First-principles data

compound & space group & system & method & result \\
\hline
TaCo₂Cu & P4/mmm & - & hybrid DFT (HSE06) & density of states within about 0.2 eV of the Fermi energy 0.143 states/eV per atom \\
CaZr₂Ir₂ & I4/mmm & under biaxial strain of +3% in the (001) plane, other dimensions fixed & rev-vdW-DF2 & density of states within about 0.2 eV of the Fermi energy 0.776 states/eV per atom; energy relative to the unstrained structure 31.11 meV/atom; average in-plane stress (tensile positive) 6.913 GPa \\
Y₂La₂O & P4/mmm & constrained to the Y₂Sc₂O lattice & hybrid DFT (HSE06) & density of states within about 0.2 eV of the Fermi energy 0.714 states/eV per atom \\
CaInGa2 & Cmcm & - & WC & density of states within about 0.2 eV of the Fermi energy 0.418 states/eV per atom \\